When a neutral Na-on-Cu antisite in Na2Cu2TeO6 [C2/m] (33-atom cell, from the pure elements) is calculated with PET-OMat-S (machine-learned potential), the energy of formation is -1.54 eV.
We ran PBE on the (001) ordered PdSi₀.₅Ge₀.₅ surface [P2₁, no. 4] (slab thickness = 16.1 Å) and found that its E_vac − EF is 4.58 eV.
When the (10-10) lutetium(III) fluoride surface [P-3m1, no. 164] (slab thickness = 6.7 Å) is calculated with revPBE, the IP is 8.61 eV.
We ran LDA on the (110) B19 MoIr surface [Pmma, no. 51] (slab thickness = 10.6 Å) and found that its D(E) averaged from about 0.2 eV below to about 0.2 eV above EF is 0.905 states/eV per atom.